Calculated properties

Q: What does DFT-r2SCAN give for orthorhombic DyMnSi (Pnma, No. 62)?
A: The V/N is 19.0 A^3/atom.

Task: estimate the DFT-r2SCAN result for rhombohedral GdB2C (R-3m, No. 166).
Answer: V/N 11.6 A^3/atom

Task: estimate the r2SCAN+U+rVV10 result for monoclinic Ti2O3 (C2/c, No. 15) (remark: the magnetic order is undecided).
Answer: net spin moment 0.00 μB/atom

Q: What does r2SCAN+U give for orthorhombic NiPd2O3 (Pmna, No. 53)?
A: The V/N is 12.0 A^3/atom.

Q: What does DFT-r2SCAN give for trigonal Y4InN5 (P3m1, No. 156)?
A: The net spin moment is 0.01 μB/atom.

Task: estimate the r2SCAN+rVV10 result for GaTiSbO6 (P212121).
Answer: ρ_calc 5.82 g/cc, decomposition energy ΔEd (compound minus competing phases) 2 meV/atom and cohesive energy per atom 5.47 eV/atom

Task: estimate the G0W0@r2SCAN (with r2SCAN's spin-orbit coupling added) result for orthorhombic Bi2O3 (Fdd2, No. 43).
Answer: smallest direct bandgap in single-shot GW (G₀W₀) with spin–orbit effects 3.19 eV and computed direct QP gap minus fundamental QP gap (G_0W_0, SOC included) 0.15 eV

Q: What does DFT-r2SCAN give for orthorhombic K2CuBi (100) (Cmcm, No. 63)?
A: The ionization potential is 1.88 eV.

Q: What does r2SCAN+rVV10 give for triclinic MgAg4Bi2 (P-1, No. 2)?
A: The V/N is 21.9 A^3/atom.

Q: What does r2SCAN+rVV10 give for rhombohedral AgSbSe2 (R-3m, No. 166)?
A: The computed bandgap is 0.00 eV.
Experimentally, AgSbSe2 (Fm-3m) has a band gap of 0.58 eV (298 K).

Task: estimate the r2SCAN+D4 result for orthorhombic TeO2 (Pnma, No. 62).
Answer: formation energy from the elements -1.03 eV/atom
Measurements on TeO2 (P41212) find a formation enthalpy of -325.5 kJ/mol (298 K).

Task: estimate the r2SCAN+rVV10 result for monoclinic Ta2SiO7 (C2/c, No. 15).
Answer: V/N 11.9 A^3/atom

Q: What does DFT-r2SCAN give for Ti2MoN4 (Cm)?
A: The net spin moment is 0.00 μB/atom.

Task: estimate the DFT-r2SCAN result for monoclinic CaSc2Si2 (P2/c, No. 13).
Answer: ρ_calc 2.82 g/cc, decomposition energy ΔEd (compound minus competing phases) 49 meV/atom, cohesive energy per atom 4.59 eV/atom and D(EF) 0.58 per eV per atom

Task: estimate the r2SCAN+rVV10 result for Cu2Fe2WS5 (P21/c).
Answer: computed bandgap 0.00 eV

Q: What does r2SCAN+U give for monoclinic CoWO3(BO3) (C2/m, No. 12) (remark: the magnetic order is undecided)?
A: The net spin moment is 0.00 μB/atom.